First-principles data

According to RPBE//r2SCAN+rVV10, tricarbonyl(trimethylenemethane)ruthenium adsorbed on NH-functionalized TiN(111) with all sites of the next N plane taken by NH (0.93 nm² cell) (remark: not checked against measurements) has a molecular adsorption energy, E(surface + molecule) − E(surface) − E(molecule) of 0.29 eV.
According to optB88-vdW//r2SCAN+rVV10, HfCl4 adsorbed on a full inhibitor layer of butanethiol (bound by BuSH → C4H9S* + ½ H2; 6.1 per nm²), less one molecule per cell, on clean W(110) (1.48 nm² cell) (remark: not checked against measurements; the reference layer relaxed to a lower form) has a molecular adsorption energy, E(surface + molecule) − E(surface) − E(molecule) of -0.59 eV.